Formula & Symmetry & Theory & Result \\
\hline
In3O3N & R-3m & r2SCAN & field gradient Vzz (O) 5.32 ×10²¹ V/m²; field gradient's asymmetry (O) 0.34; quadrupole coupling size (O) 3.29 MHz; highest NQR line (O) 0.966 MHz; field gradient Vzz (N) 2.83 ×10²¹ V/m²; field gradient's asymmetry (N) 0.00 \\
Mg₈Pt₆Sb & R3̄ & r2SCAN & field gradient Vzz (Sb) 11.3 ×10²¹ V/m²; field gradient's asymmetry (Sb) 0.00; quadrupole coupling size (Sb) 148 MHz; highest NQR line (Sb) 44.3 MHz \\